DFT results

At the rev-vdW-DF2 level, the band of the Si-O stretch of OH bonded to Si (mixed with the bend of OH bonded to Si; motion of the slab's own bonds; the lower in wavenumber of 2 such; one mode per cell) at the reacting site after the step O-SiMe3* + BCl3 → O-BCl2* + SiMe3Cl (earlier: SiMe3(NMe2) binds at O-H and loses NMe2 as HNMe2) on low-cristobalite SiO2(101) (single-silanol coverage: 4.9 nm⁻²) (computational cell 1.6 nm² in area) (remark: such values missed their lab check in r2SCAN+rVV10; the product may have lower forms) shows a harmonic wavenumber of 863 cm-1.